Calculated properties

Crystal & Case & Method & Remark & Removal energy (at the easiest site found, with any ligands taken from the surface) [eV] \\
\hline
Si$_{0.5}$Ge$_{0.5}$(100)-(2×1), with one H on each dimer atom, after replacing 3.3 H per nm² by Cl & removal of one surface atom as SiCl(g), simulation cell with a 1.23 nm² cross-section parallel to the surface & RPBE//r2SCAN+rVV10 & not checked against measurements; an upper bound; one random arrangement of the alloy & 4.53 \\
F-covered Al(100) at a coverage of 18.9 F atoms/nm², starting from the clean surface & removal of one surface atom as AlF3(g), simulation cell with a 1.27 nm² cross-section parallel to the surface & r2SCAN+rVV10 & not checked against measurements; a rebuilt layer, which a real surface needn't reach; an upper bound & 2.74 \\